Calculated properties

transition-state theory on rev-vdW-DF2//r2SCAN+rVV10 (no better than guessing on published processes) run on bare Ru(0001) vs. methylated a-SiO2 as a SiOCH model (2.8 nm⁻² Si-CH3, 1.4 nm⁻² OH), initial uptake of RuO4 after the inhibitor butanal (100 Pa; a layer with a one-molecule gap in each cell wherever it stays), precursor supplied at 10 Pa (remark: this method missed its lab check on sticking probabilities; first steps on ideal surfaces, not a film's selectivity; one patch of a glass that a learned potential made; the slab may have a lower form; this approach missed its lab check on selectivity; uptake on Ru(0001) may be too high; uptake on SiOCH may be too low) finished: log10 of the uptake rate ratio of Ru(0001) to SiOCH at 150 °C = 13.8, log10 of the uptake rate ratio of Ru(0001) to SiOCH at 250 °C = 11.9, log10 of the uptake rate ratio of Ru(0001) to SiOCH at 350 °C = 10.6